Calculated properties

B1 In2 P3 (I4̄m2, no. 119), (001) in-plane biaxial strain of -1.5% / PET-MAD-S 1.6 (machine-learned potential) / energy relative to the unstrained cell 3.815 meV/atom / mean in-plane stress, positive in tension -2.046 GPa
La1 Lu3 O6 (Pmn2₁, no. 31), +2% equibiaxial strain in (100), other strain components zero / r2SCAN (remark: doubtful: two programs disagree under PBEsol) / energy relative to the unstrained cell 10.79 meV/atom
bixbyite In₂O₃, (001) in-plane biaxial strain of +2.4% / PET-OMAD-S+D3(BJ) (machine-learned potential) / energy relative to the unstrained cell 10.61 meV/atom / mean in-plane stress, positive in tension 5.350 GPa
t-HfO₂, -3.6% equibiaxial strain in (001), other strain components zero / PBEsol / energy relative to the unstrained cell 62.70 meV/atom / mean in-plane stress, positive in tension -27.41 GPa
Ag1 Be1 Na1 Se4 Si1 (I4̄, no. 82), -2.4% [110] uniaxial strain / r2SCAN / energy relative to the unstrained cell 1.132 meV/atom / uniaxial stress, positive in tension -0.675 GPa
ordered Ba₀.₅Ca₀.₅BiO₂I (Amm2, no. 38), +3% equibiaxial strain in (001), other strain components zero / SevenNet-0 (machine-learned potential) / energy relative to the unstrained cell 14.31 meV/atom / mean in-plane stress, positive in tension 2.958 GPa
SiCN2 (Pmn21), +1% biaxial strain in the (001) plane / r2SCAN / energy relative to the unstrained cell 2.264 meV/atom / mean in-plane stress, positive in tension 4.433 GPa
Si2SnGe (Cc), +2% uniaxial strain along [001] / r2SCAN / energy relative to the unstrained cell 3.835 meV/atom / uniaxial stress, positive in tension 2.560 GPa
ordered Hf₀.₅Ti₀.₅S₂ (P3̄m1, no. 164), (0001) in-plane biaxial strain of +2.4% / rev-vdW-DF2 / energy relative to the unstrained cell 11.53 meV/atom / mean in-plane stress, positive in tension 3.642 GPa
Be5 Pt1 (F4̄3m, no. 216), (001) in-plane biaxial strain of -3.6% / AM05 / energy relative to the unstrained cell 35.13 meV/atom / mean in-plane stress, positive in tension -19.14 GPa
Bi1 O3 Sb1 (Pna2₁, no. 33), +1.5% [100] uniaxial strain / r2SCAN / energy relative to the unstrained cell 0.906 meV/atom / uniaxial stress, positive in tension 1.098 GPa
Zn2GeTe4 (I-42m), -1.5% uniaxial strain along [100] / r2SCAN / energy relative to the unstrained cell 0.736 meV/atom / uniaxial stress, positive in tension -0.503 GPa
chalcopyrite LiInTe2 (I-42d), +0.8% biaxial strain in the (110) plane / r2SCAN+D3(BJ) / energy relative to the unstrained cell 0.644 meV/atom / mean in-plane stress, positive in tension 0.397 GPa
Hf1 La1 Nb1 O6 (P3̄1c, no. 163), (0001) in-plane biaxial strain of -0.5% / r2SCAN+D3(BJ)-ATM / energy relative to the unstrained cell 0.672 meV/atom / mean in-plane stress, positive in tension -1.517 GPa
Fr2CdH4 (I4/mmm), +3.6% shear strain between [001] and [110] / PET-MAD-S 1.6+D3(BJ) (machine-learned potential) (remark: doubtful: it relaxed to a cell whose proportions differ from the given one's by over 8%) / energy relative to the unstrained cell 3.121 meV/atom / shear stress 0.634 GPa
GeSi3C3Sn (Cm), -0.5% biaxial strain in the (010) plane / r2SCAN / energy relative to the unstrained cell 0.794 meV/atom / mean in-plane stress, positive in tension -1.758 GPa
Be1 Hg3 S4 (I4̄2m, no. 121), (001) in-plane biaxial strain of -1% / r2SCAN / energy relative to the unstrained cell 0.936 meV/atom / mean in-plane stress, positive in tension -0.675 GPa
Ni4Sn5Ge3 (P-43m), +0.8% uniaxial strain along [001] / LDA / energy relative to the unstrained cell 0.445 meV/atom / uniaxial stress, positive in tension 1.061 GPa
MgZnSi2Sb3P (P1), +0.8% uniaxial strain along [001] / PBEsol / energy relative to the unstrained cell 0.398 meV/atom / uniaxial stress, positive in tension 0.615 GPa
SrAl4S7 (C2/c), +2% uniaxial strain along [010], other dimensions held / r2SCAN / energy relative to the unstrained cell 2.096 meV/atom / uniaxial stress, positive in tension 1.364 GPa
Al1 N1 (P4₂/mnm, no. 136), +3% [110] uniaxial strain / PBEsol / energy relative to the unstrained cell 8.687 meV/atom / uniaxial stress, positive in tension 8.631 GPa
Mg2Zn3S5 (R3m), +3.38% shear strain between [1-100] and [11-20] / CHGNet 0.3.0 (machine-learned potential) / energy relative to the unstrained cell 1.285 meV/atom / shear stress 0.564 GPa
chalcopyrite CdGeAs₂, under +1.2% shear between [001] and [110] / PBEsol / energy relative to the unstrained cell 0.429 meV/atom / shear stress 0.459 GPa
Be1 Cd4 Te5 (R3m, no. 160), +2% [0001] uniaxial strain / MACE-MPA-0 (machine-learned potential) / energy relative to the unstrained cell 2.489 meV/atom / uniaxial stress, positive in tension 1.197 GPa
Ge1 La2 Mo1 O8 (I4̄, no. 82), (001) in-plane biaxial strain of +1.6% / r2SCAN / energy relative to the unstrained cell 4.871 meV/atom / mean in-plane stress, positive in tension 3.499 GPa
Pb2 S3 Tl2 (C2/m, no. 12), (001) in-plane biaxial strain of +1% / r2SCAN+rVV10 / energy relative to the unstrained cell 1.154 meV/atom / mean in-plane stress, positive in tension 0.678 GPa
Ag2 Cd1 Se3 Si1 Te1 (Cm, no. 8), (100) in-plane biaxial strain of +3% / r2SCAN / energy relative to the unstrained cell 10.81 meV/atom / mean in-plane stress, positive in tension 2.162 GPa
In2 Mg2 O5 (R3m, no. 160), +3% [0001] uniaxial strain / PBEsol+D3(BJ) / energy relative to the unstrained cell 5.722 meV/atom / uniaxial stress, positive in tension 4.714 GPa
Te4As3PI4 (P3m1), +2.4% uniaxial strain along [1-100] / PET-OMat-S+D3(BJ) (machine-learned potential) / energy relative to the unstrained cell 2.777 meV/atom / uniaxial stress, positive in tension 1.214 GPa
MgCd4S2Se3 (R3m), -1.5% uniaxial strain along [0001] / LDA / energy relative to the unstrained cell 1.200 meV/atom / uniaxial stress, positive in tension -0.979 GPa
Ag1 Cl4 Cu3 (I4̄2m, no. 121), (001) in-plane biaxial strain of +0.8% / MACE-MPA-0+D3(BJ) (machine-learned potential) / energy relative to the unstrained cell 0.133 meV/atom / mean in-plane stress, positive in tension 0.130 GPa
orthorhombic tridymite (SiO2) (C2221), +1% biaxial strain in the (001) plane, other dimensions held / r2SCAN+rVV10 / energy relative to the unstrained cell 0.619 meV/atom / mean in-plane stress, positive in tension 0.716 GPa